{"formula": "GaN(10-10), with one NH2 on each top Ga and one H on each top N", "case": "Ga atom (in CH5GaN; bonded to N and C, and to 2 N of the surface) of the adsorbed product of the step N-GaMe2* + NH3 → N-GaMe(NH2)* + CH4 (earlier: GaMe3 binds at N-H and loses Me as CH4), coverage 1.01 per nm²", "xc": "r2SCAN ΔSCF on r2SCAN+rVV10 geometries", "remark": "its lab check passed, but had no case like this; its calibration, in a metal, may not carry over; the product may have lower forms", "Ga 2p3/2 binding energy (referenced to the vacuum level of the adsorbate-free surface, calibrated to one measured line) [eV]": 1121.09}
{"formula": "clean (010) surface of β-Ga2O3", "case": "surface Ga atom (bonded to 5 O, and to O of the adsorbate; 1.6 Å below the adsorbate-free surface's top heavy atom) beside intact adsorbed HCOOH, adsorption density 0.73 nm⁻²", "xc": "PBEsol ΔSCF on r2SCAN+rVV10 geometries", "remark": "its lab check passed, but had no case like this; the surface is metastable, as it has a lower form; its calibration, in a metal, may not carry over; at best metastable, as a reacted form is lower; a bond of the surface opens", "Ga 2p3/2 binding energy (referenced to the vacuum level of the adsorbate-free surface, calibrated to one measured line) [eV]": 1122.95}